Calculated properties

compound, case, functional, remark, result
the gas-phase dissociation AlBr3(PMe3) → AlBr2(PMe3) + Br, -, CCSD(T)//ωB97X-D3(BJ), not checked against measurements, BDE at 0 K 4.52 eV
Si–Ge bond cleavage in Si(GeH3)(OH)2-GeH3 (a cluster model of SiGe) by OH⁻ in aqueous solution, "2 additional explicit water molecules, 1 M etchant, associative mechanism", PBE0-D3(BJ)/SMD//B3LYP-D4, this method missed its lab check; ωB97M-V's barriers for Ge and SiGe are far above those from measured etch rates, Gibbs free energy of activation ΔG‡ at 25 °C for the greatest climb from the reactants or any previously reached minimum 58.6 kJ/mol; log10(k_Eyring/s⁻¹) per bond at 25 °C with 1 mol/L etchant 2.5
3C-SiC, "Co on the Si site (Co_Si), 3C polytype, charge -1, spin 2, about D2d symmetry, nucleus: C with 4 Si at 1.88 to 1.89 Å, 3.61 Å from the atom with the most spin, mean of 8 alike", PBEsol on HSE06 geometries, not a gapped ground state in this method, isotropic HFCC for ¹³C 0.04 MHz; ¹³C anisotropic hyperfine parameter b (A∥ = a + 2b) 0.27 MHz; local spin population from Voronoi analysis 0.005 electrons
initially bare amorphous HfO2 surface at an adsorbed HCl coverage of 10.0 nm⁻², surface unit cell of 1.20 nm², r2SCAN+rVV10, "a rebuilt layer, which a real surface needn't reach; from a provisional projection; one patch of a glass that a learned potential made", pre-modification ⟨ICOHP(Hf–O)⟩ over unbroken backbonds of outward-displaced surface Hf coordinated by 3 added Cl -5.42 eV; mean ICOHP of unbroken Hf–O backbonds after surface modification (lifted surface Hf bound to 3 added Cl) -5.47 eV
fluorite CeO2, Pd interstitial defect (Pd_i), G0W0@r2SCAN + r2SCAN relaxation energies, a lower state may be missing; less sure for a partly filled d or f shell; r2SCAN misplaces the host's 4f levels; an unsure finite-size correction; a charge may not be stable; the host's gap may be too narrow; not converged with the cell's size; not checked against measurements, transition level ε(4+/3+) measured from the VBM 1.03 eV
the second intermediate in the aqueous cleavage of the Ge-Ge bond of Ge(GeH3)(OH)2-GeH3 (a cluster model of germanium) by F⁻, "1 further explicit water, etchant at 1 mol/L, associative path; at this point: with the bond broken and a new group on the center", ωB97M-V/SMD//B3LYP-D4, -, IAO partial charge of the central Ge 1.40 e; leaving Ge atom charge (IAO) -0.39 e; Wiberg bond index (WBI) for the new Ge-F bond 0.60
pre-reactive complex for gas-phase ligand exchange between ReCl5 and BH3 to form ReHCl4 and BH2Cl, multiplicity = 3, ωB97X-D3(BJ), -, Re–Cl distance (bond broken in the reaction) 2.35 angstrom; Re–Cl Mayer BO (bond cleaved in the reaction) 0.82; B–H distance (bond broken in the reaction) 1.20 angstrom; B–H Mayer BO (bond cleaved in the reaction) 0.95; d(Re–H) for the bond formed by the reaction 3.29 angstrom; Mayer bond order of the Re–H bond formed in the reaction 0.02
ZrSSe (S-Zr-Se from the bottom) on HfSe2 bilayer in AbC AbC stacking, "stacking written from the bottom layer up, anion sites capitalized, lattice mismatch fully accommodated by strain", LDA, "not checked against measurements; rough, as the gap is nearly or fully closed", "valence band edge referenced to the upper vacuum level -5.635 eV; E_C − E_vac,top -5.493 eV"